Computed values

Within OFR2, Cd7S5SeTe (R3m, rhombohedral) (remark: doubtful: it includes the strain energy of another functional's geometry) is found to have a ΔH_f of -0.59 eV atom⁻¹.

Within AM05, wurtzite TeZn (P63mc, hexagonal) (+3% (11-20) biaxial strain) is found to have a m_e* of 0.07 m₀. Experimentally, unstrained TeZn (F-43m) has an electron mass of 0.12 m_e (average weighted mass).